Compound; Space group; Case; expt.; Method; Calculated band gap [eV]
GaAlZn2Ag2Te6; P1, No. 1; at 1.5 GPa; -; HSE; 1.22
AlLaF6; Fm-3m, No. 225; -; -; TM; 6.94
AcSBr; P4/nmm, No. 129; -2.4% uniaxial strain along [001]; -; r2SCANh; 4.21
chalcopyrite-type NaPN2; -; -; -; HSE06@PBE; 6.15
NiMo; P21/m, No. 11; -; -; HSE; 0.00
CrB-type YGe; Cmcm, No. 63; -; band gap 0 eV (metallic, no gap); MS-PBEl; 0.00
ZnIn; Pmmn, No. 59; -; -; HSE; 0.00
W3TaHf4Si4; I-42m, No. 121; -2.25% biaxial strain in the (001) plane; -; WC; 0.00
BiTeF; P63mc; -; -; HSE; 1.79
TiCu2Au2S4; I-42m, No. 121; on the lattice of Ag2Cu2TiS4; -; HSE; 1.83
HgK2SiS3Se; Cm, No. 8; -; -; PBEsol+D3; 1.23
AlRhW; P3112, No. 151; -; -; HSE; 0.00